rock salt Al0.75Sc0.25N with Zn on 4.17% of the cation sites and Hf on 4.17% of the cation sites, stress-free, one quasi-random Al32Sc12Hf2Zn2N48 cell by DFT-LDA (remark: the same calculation in r2SCAN+rVV10 missed its lab check) → energy relative to the wurtzite phase 52.4 meV per formula unit